Calculated properties

When a substitutional germanium impurity at the silicon site neighboring a substitutional germanium impurity at the silicon site in alpha-quartz SiO$_2$ (charge -1, spin 1/2, about C1 symmetry, nucleus: O with 1 Si at 1.59 Å and 1 Ge at 1.79 Å, 1.79 Å from the atom with the most spin) is calculated with PBEsol on HSE06 geometries (remark: this charge is never the stable one), the ¹⁷O Fermi contact term is -36.1 MHz, the b(¹⁷O) in A∥ = a + 2b is -4.32 MHz, the eQV_zz/h at the ¹⁷O nucleus is -5.53 MHz and the Voronoi spin population of the atom is 0.028 electrons.

We ran HSE on Al on Zr's site next to a vacancy of O in HfZrO4 (Pc) (polar orthorhombic phase, Hf and Zr in alternate (001) planes, charge +2, spin 1/2, on the O site with 2 Hf and 2 Zr at a mean 2.19 Å, about C1 symmetry, nucleus: O with 1 Al at 1.98 Å, 1 Zr at 2.04 Å and 1 Hf at 2.14 Å, 2.41 Å from the atom with the most spin) and found that its ¹⁷O Fermi contact term is -32.0 MHz, its b(¹⁷O) in A∥ = a + 2b is -24.5 MHz, its eQV_zz/h at the ¹⁷O nucleus is -1.75 MHz, its asymmetry parameter η is 0.64, its Voronoi spin population of the atom is 0.144 electrons and its s-projected spin magnetization within the atom's PAW sphere is 0.005 electrons.

We ran PBEsol on HSE06 geometries on an indium vacancy in ZnGaInO$_4$ (P2/m) (Ga and Zn ordered in rows, charge 0, spin 1/2, on the In site with 6 O at a mean 2.19 Å, about C1 symmetry, nucleus: O with 1 Ga at 1.87 Å and 2 Zn at 1.95 to 1.97 Å, 3.55 Å from the atom with the most spin) (remark: the state is in doubt) and found that its ¹⁷O Fermi contact term is -3.94 MHz, its b(¹⁷O) in A∥ = a + 2b is -3.86 MHz, its eQV_zz/h at the ¹⁷O nucleus is 2.77 MHz and its Voronoi spin population of the atom is 0.022 electrons.

When Al on Hf's site next to interstitial H in monoclinic HfO2 (P21/c) (charge -1, spin 1/2, about C1 symmetry, nucleus: O with 4 Hf at 2.12 to 2.28 Å, 2.16 Å from the atom with the most spin) is calculated with DD-PBE0 on HSE06 geometries (remark: this charge is never the stable one), the ¹⁷O Fermi contact term is -3.44 MHz, the b(¹⁷O) in A∥ = a + 2b is -6.76 MHz and the Voronoi spin population of the atom is 0.087 electrons.

We ran PBEsol on HSE06 geometries on an oxygen divacancy in zircon-type HfSiO$_4$ (charge -3, spin 1/2, about C1 symmetry, nucleus: O with 1 Si at 1.62 Å and 2 Hf at 2.09 to 2.26 Å, 2.26 Å from the atom with the most spin) and found that its ¹⁷O Fermi contact term is -6.74 MHz, its b(¹⁷O) in A∥ = a + 2b is -4.18 MHz, its eQV_zz/h at the ¹⁷O nucleus is -2.86 MHz and its Voronoi spin population of the atom is 0.045 electrons.

When a substitutional germanium impurity at the aluminum site neighboring an aluminum vacancy in α-Al$_2$O$_3$ (R$\bar{3}$c) (charge +1, spin 3/2, about C3 symmetry, nucleus: O with 4 Al at 1.84 to 2.02 Å, 2.74 Å from the atom with the most spin, mean of 3 alike) is calculated with PBEsol on HSE06 geometries (remark: a state with opposed spins is lower; the ground state is unsure), the ¹⁷O Fermi contact term is -0.50 MHz, the b(¹⁷O) in A∥ = a + 2b is -1.59 MHz, the eQV_zz/h at the ¹⁷O nucleus is 1.65 MHz and the Voronoi spin population of the atom is 0.031 electrons.

When a vacancy of Mg in MgO (Fm-3m) (charge +2, spin 2, about D4h symmetry, nucleus: O with 6 Mg at 2.06 to 2.14 Å, 2.95 Å from the atom with the most spin, mean of 8 alike) is calculated with r2SCAN on HSE06 geometries (remark: HSE06, which gave the structure, may spread the hole too far; in a test radical the isotropic part was over 25% off the all-electron value), the ¹⁷O Fermi contact term is -0.92 MHz and the b(¹⁷O) in A∥ = a + 2b is -1.57 MHz.

When Si on Zr's site in monoclinic ZrO2 (P21/c) (charge -1, spin 1/2, about C1 symmetry, nucleus: O with 3 Zr at 2.08 to 2.18 Å, 2.69 Å from the atom with the most spin) is calculated with DD-PBE0 on HSE06 geometries, the ¹⁷O Fermi contact term is -25.0 MHz, the b(¹⁷O) in A∥ = a + 2b is -3.45 MHz, the eQV_zz/h at the ¹⁷O nucleus is 0.86 MHz and the Voronoi spin population of the atom is 0.038 electrons.

We ran r2SCAN on HSE06 geometries on an oxygen vacancy in cubic Y$_2$O$_3$ (charge +1, spin 1/2, about C1 symmetry, nucleus: O with 4 Y at 2.24 to 2.34 Å, 4.54 Å from the atom with the most spin) (remark: in a test radical the isotropic part was over 25% off the all-electron value) and found that its ¹⁷O Fermi contact term is -9.33 MHz and its b(¹⁷O) in A∥ = a + 2b is -2.56 MHz.

We ran r2SCAN on HSE06 geometries on S on O's site in bixbyite In2O3 (Ia-3) (charge +3, spin 1/2, about C1 symmetry, nucleus: O with 1 S at 1.59 Å and 2 In at 2.42 to 2.44 Å, 1.59 Å from the atom with the most spin) (remark: this charge is never the stable one; in a test radical the isotropic part was over 25% off the all-electron value) and found that its ¹⁷O Fermi contact term is -28.0 MHz and its b(¹⁷O) in A∥ = a + 2b is -35.7 MHz.

When N on O's site next to a vacancy of O in β-Ga2O3 (C2/m) (charge +2, spin 1/2, on the O site with 4 Ga at a mean 2.01 Å and the O site with 3 Ga at a mean 1.87 Å, about C1 symmetry, nucleus: O with 3 Ga at 1.82 to 1.99 Å, 2.57 Å from the atom with the most spin) is calculated with PBEsol on HSE06 geometries, the ¹⁷O Fermi contact term is -37.1 MHz, the b(¹⁷O) in A∥ = a + 2b is -14.6 MHz, the eQV_zz/h at the ¹⁷O nucleus is 3.70 MHz and the Voronoi spin population of the atom is 0.091 electrons.

When an oxygen–zinc divacancy in wurtzite ZnO (charge +2, spin 1, about Cs symmetry, nucleus: O with 4 Zn at 1.95 to 1.98 Å, 3.04 Å from the atom with the most spin, mean of 2 alike, the higher in isotropic coupling's size of 2 such) is calculated with HSE, the ¹⁷O Fermi contact term is -1.88 MHz, the b(¹⁷O) in A∥ = a + 2b is -2.90 MHz, the eQV_zz/h at the ¹⁷O nucleus is -0.62 MHz, the asymmetry parameter η is 0.26, the Voronoi spin population of the atom is 0.031 electrons and the s-projected spin magnetization within the atom's PAW sphere is 0.001 electrons.

When a substitutional iron impurity at the titanium site in rutile (TiO$_2$) (charge 0, spin 2, about D2h symmetry, nucleus: O with 2 Ti at 1.88 to 1.89 Å and 1 Fe at 2.05 Å, 2.05 Å from the atom with the most spin, mean of 2 alike) is calculated with DD-PBE0 on HSE06 geometries, the ¹⁷O Fermi contact term is -17.0 MHz, the b(¹⁷O) in A∥ = a + 2b is -2.57 MHz, the eQV_zz/h at the ¹⁷O nucleus is -2.23 MHz and the Voronoi spin population of the atom is 0.078 electrons.

When a nitrogen vacancy in Si$_2$N$_2$O (Cmc2$_1$) (charge +2, spin 1/2, about C1 symmetry, nucleus: O with 2 Si at 1.59 to 1.67 Å, 3.64 Å from the atom with the most spin) is calculated with DD-PBE0 on HSE06 geometries (remark: this charge is never the stable one), the ¹⁷O Fermi contact term is -43.2 MHz, the b(¹⁷O) in A∥ = a + 2b is -4.84 MHz, the eQV_zz/h at the ¹⁷O nucleus is -5.64 MHz and the Voronoi spin population of the atom is 0.037 electrons.